wurtzite GaN, Fe replacing Ga complexed with In replacing Ga, charge 0, spin 5/2, about Cs symmetry, nucleus: Ga with 4 N at 1.94 to 1.95 Å, 3.15 Å from the atom with the most spin, mean of 2 alike
functional: DD-PBE0 on HSE06 geometries
C$_Q$(⁶⁹Ga): 3.18 MHz
spin density integrated over the atom's Voronoi cell: 0.009 electrons